According to r2SCAN, the (041) surface of ThAuH [Cmcm] has a specific surface energy of 1.16 J m⁻².